1. P42/nmc tetragonal ZrO2, Co on 3.12% of cation sites, compensating O vacancies on 1.56% of O sites, cell and ions relaxed to zero stress, single Zr31CoO63 SQS cell: r²SCAN+rVV10 Z*(Co), mean 2.32 e, Z*(Zr), mean 5.42 e, Z*(O), mean -2.71 e